First-principles data

With DFT (r2SCAN), we obtain for C14 Laves phase Cd2Ca a ħω_ph at 50% of cumulative ρ(77 K) of 9.8 meV. Calculations on p-type carriers in TiBa2Se4 (P2_1/m) with r2SCAN + SOC yield a S at carrier concentration 1e+18 cm⁻³ and T = 600 K of 697 μV K⁻¹, a S at carrier concentration 1e+19 cm⁻³ and T = 600 K of 499 μV K⁻¹, a S at carrier concentration 1e+20 cm⁻³ and T = 600 K of 301 μV K⁻¹ and a S at carrier concentration 1e+21 cm⁻³ and T = 600 K of 106 μV K⁻¹. Calculations on Ba5SrO6 (C2/m) with DFT (r2SCAN) yield a square root of the per-axis mean-square displacement (MSD) of Ba at 0 K of 0.039 angstrom, a square root of the per-axis mean-square displacement (MSD) of Sr at 0 K of 0.042 angstrom and a square root of the per-axis mean-square displacement (MSD) of O at 0 K of 0.071 angstrom. Calculations on beta-NaFeO2-type magnesium tin nitride with DFT (r2SCAN) yield a specific heat at constant volume at 298 K of 0.425 J/(g K). Calculations on Cr23C6-type Al3Co20B6 with DFT (r2SCAN) yield a vibrational Helmholtz free energy at 50 K of 54 meV/atom, a vibrational Helmholtz free energy at 100 K of 52 meV/atom, a vibrational Helmholtz free energy at 200 K of 42 meV/atom, a vibrational Helmholtz free energy at 298 K of 24 meV/atom, a vibrational Helmholtz free energy at 600 K of -71 meV/atom and a vibrational Helmholtz free energy at 1000 K of -255 meV/atom. With r2SCAN+U, we obtain for Mn2P2O7 (P21/c) a specific heat at constant volume at 298 K of 0.646 J/(g K). Calculations on electron transport in ZnCu2SiTe2S2 (C2) with r2SCAN + SOC yield a maximum power factor per unit relaxation time (PF/τ) for Seebeck magnitudes ≥ 100 μV/K at 300 K of 5.6 ×10¹⁰ W/(m K² s), a maximum power factor per unit relaxation time (PF/τ) for Seebeck magnitudes ≥ 100 μV/K at 600 K of 18 ×10¹⁰ W/(m K² s) and a maximum power factor per unit relaxation time (PF/τ) for Seebeck magnitudes ≥ 100 μV/K at 900 K of 42 ×10¹⁰ W/(m K² s). With DFT (r2SCAN), we obtain for AlGaBaO4 (C2) (remark: signs depend on the cell's orientation) a d14 coefficient of -4.4 pC/N, a d16 coefficient of -15.3 pC/N, a d21 coefficient of 1.7 pC/N, a d22 coefficient of -10.1 pC/N, a d23 coefficient of 2.4 pC/N and a d25 coefficient of -6.8 pC/N. With r2SCAN + SOC, we obtain for p-type carriers in CuLaBaSe3 (Cmcm) a S at carrier concentration 1e+18 cm⁻³ and T = 600 K of 650 μV K⁻¹, a S at carrier concentration 1e+19 cm⁻³ and T = 600 K of 452 μV K⁻¹, a S at carrier concentration 1e+20 cm⁻³ and T = 600 K of 264 μV K⁻¹ and a S at carrier concentration 1e+21 cm⁻³ and T = 600 K of 117 μV K⁻¹. With r2SCAN+rVV10, we obtain for Ca(ClO2)2 (Ccce) (at 300 K) a third- to second-order force ratio F3/F2 in percent at classical thermal displacements of 19, a four-phonon share of heat-carrying phonon scattering in per cent of 10 and a percentage of lattice thermal conductivity from wave-like tunnelling of 7. Calculations on ordered Bi2Te1.5Se1.5 (R3m) (at 300 K) with r2SCAN+rVV10 yield a median heat-carrier MFP of 38 nm, a median group velocity of heat-carrying phonons of 1.3 km s⁻¹ and a median τ of heat-carrying phonons of 24 ps. With DFT (r2SCAN), we obtain for MoFeGe (F-43m) (at 300 K) a lattice thermal conductivity (kL) of 34 W m⁻¹ K⁻¹, a monoisotopic lattice thermal conductivity of 39 W m⁻¹ K⁻¹, a κL at 100 nm grain size of 20 W m⁻¹ K⁻¹, a lattice contribution to the thermal diffusivity of 13 mm²/s, a volumetric heat capacity at constant volume of 2.57 MJ/(m³ K) and a heat-capacity-weighted phonon–phonon linewidth in per cent of frequency of 0.45.